First-principles data

formula	symmetry	case	method	remark	result
K2PtCl6-type Rb₂TiCl₆	-	-	DFT (r2SCAN)	-	calculated smallest direct gap 2.473 eV
SnSi4C5	R3m	-	DFT-PBEsol	-	hole mass (harmonic mean over directions) 0.608 m_e
ordered In₀.₅Ga₀.₅P₀.₅Sb₀.₅	R3m	-2.4% [0001] uniaxial strain	DFT-PBEsol	-	density of states within about 0.2 eV of the Fermi level 0.140 states/eV per atom
MnP-type NiSi	-	-0.5% [010] uniaxial strain	DFT-PBE	-	density of states within about 0.2 eV of the Fermi level 0.258 states/eV per atom; energy relative to the unstrained cell 0.087 meV/atom; uniaxial stress, positive in tension -0.472 GPa
CuCo3	Cmmm	-	WC	-	density of states within about 0.2 eV of the Fermi level 1.179 states/eV per atom; mean Fermi velocity 2.640 10⁵ m/s; spin polarisation near the Fermi level -71.61 %; largest spin moment on one atom 1.694 μB
LaLuTa₂S₈	Cm	-	vdW-DF	-	calculated smallest direct gap 0.781 eV
TiVMn₂B₂	Fmm2	shear strain of +1.5% between the [010] and [100] directions	DFT (r2SCAN)	-	net magnetic moment 0.48 μB per atom
CaZnO2	C2/m	-	rigid-ion Morse (force field)	without LO-TO splitting	highest zone-center phonon frequency 642 cm⁻¹